DFT results

Compound, Space group, System, Theory, Maximum local spin moment [Bohr magnetons], Energy difference ΔE with respect to the unstrained lattice [meV per atom], Average in-plane stress (tensile positive) [GPa]
InMnGaF6, P312, -1.5% biaxial strain in the (0001) plane, DFT (PBEsol), 4.338, 2.089, -1.358